CH3CH(CH3)OH* → CH3C(CH3)OH* + H* step on the (111) facet of Ir precovered with 1.9 hfac per nm², 1.61 nm² cell, hfac: hexafluoroacetylacetonate
functional: RPBE//rev-vdW-DF2
remark: the barrier may be too low, as DFT didn't follow the whole path; any barrier to entering the layer is left out
energy of the transition state relative to the gas-phase reactant: 0.90 eV

wurtzite AlN (P63mc), Ca on Al's site, charge +1, spin 1, about Cs symmetry
functional: PBEsol on HSE06 geometries
net spin on all the Al atoms: 0.03 electrons
net spin on all the Ca atoms: 0.09 electrons
net spin on all the N atoms: 1.88 electrons